Computed values

We ran transition-state theory on HSE06-D3(BJ)//r2SCAN+rVV10 on the reaction N-H* + MoOF4 → N-MoOF3* + HF on amorphous Si3N4 with 4.3 NH2 and 4.3 NH per nm² (1.16 nm² cell, gas at 10 Pa) (remark: r2SCAN+rVV10 missed its lab check on sticking probabilities; an electron probably moves on adsorption; its edge-sharing tetrahedra may be unusually reactive; one patch of a glass that a learned potential made; the slab has a lower form; with estimated vibrations) and found that its Arrhenius activation energy of the reaction from the adsorbed state (250 °C) is 0.71 eV and its log10 of the rate constant of the reaction from the adsorbed state in s⁻¹ (250 °C) is 7.3.
We ran transition-state theory on ωB97M-V//r2SCAN+rVV10 on the reaction O-H* + Hf(OtBu)4 → O-Hf(OtBu)3* + tBuOH (Hf(OtBu)4 = tetrakis(tert-butoxo)hafnium) at a full inhibitor layer of trimethoxy(propyl)silane (bound by Si(nPr)(OMe)3 + H* → SiC5H13O2* + CH4O; 2.8 per nm²), less one molecule per cell, on amorphous SiO2 with 4.1 OH per nm² (1.45 nm² cell, gas at 10 Pa) (remark: not checked against measurements; crowded by its periodic images; one patch of a glass that a learned potential made; the slab has a lower form; with estimated vibrations) and found that its Arrhenius activation energy of the reaction from the adsorbed state (250 °C) is 1.36 eV and its log10 of the rate constant of the reaction from the adsorbed state in s⁻¹ (250 °C) is -5.0.